First-principles data

DFT-r2SCAN gives a near-interface V_O–H defect in the o-Hf0.5Zr0.5O2(100)/a-Al2O3 stack (d_int = 0.0 Å (in a-Al2O3, from interface #1)) (remark: one site in one model; shallow levels aren't counted; the passivant doesn't stay bonded at the defect; its depth differs with its charge) a lowest-formation-energy charge state at the VBM of orthorhombic Hf0.5Zr0.5O2 of 3 e and a lowest-formation-energy charge state at the CBM of orthorhombic Hf0.5Zr0.5O2 of -1 e.

TASK predicts that an O vacancy with added F near the interface of orthorhombic Hf0.5Zr0.5O2(100) on amorphous SiO2 (1.8 Å into the orthorhombic Hf0.5Zr0.5O2 from interface 1) (remark: one site in one model; shallow levels aren't counted) has a lowest-formation-energy charge state at the VBM of orthorhombic Hf0.5Zr0.5O2 of 1 e and a lowest-formation-energy charge state at the CBM of orthorhombic Hf0.5Zr0.5O2 of 0.00 e.